First-principles data

orthorhombic Ga₂Ca₅As₆ [#55], N substituting for As (NAs), Wyckoff position 4g (0.16, 0.82, 0), chemical potential limit giving the lowest defect formation energy
functional: r2SCAN with HSE06 band edges
formation energy with Fermi level in mid gap: 2.11 eV